Task: estimate the LDA on r2SCAN+rVV10 geometries result for a free-standing (-111) film of 5 cation layers cut from monoclinic (P21/c) ZrO2 (with 4 H2O taken up on each face per 44 Å² cell) (remark: not checked against measurements; some molecules are loosely bound and turn easily; sensitive to the arrangement of H).
Answer: magnitude of the difference between its faces' vacuum levels 0.00 eV

Task: estimate the LDA on r2SCAN+rVV10 geometries result for a freestanding nanosheet of polar Pmn2_1-phase HfO2 with (110) faces and 5 cation layers (indexed on a 3.4 × 5.1 × 3.8 Å cell, with 2 × (O replaced by NH) on each face per 47 Å² cell) (remark: not checked against measurements; sensitive to the arrangement of H).
Answer: magnitude of the difference between its faces' vacuum levels 0.01 eV